According to r2SCAN+rVV10, HgLiO4V (#63) has a bulk modulus of 70 GPa.

At the DFT-r2SCAN level, Cu2ScSe3 (#12) shows a bulk modulus of 47 GPa.

According to r2SCAN+D4, Pt3Se4 (#12) has a bulk modulus of 56 GPa.

At the DFT-r2SCAN level, LaNi2Si2 (P4/nmm) shows a bulk modulus of 129 GPa.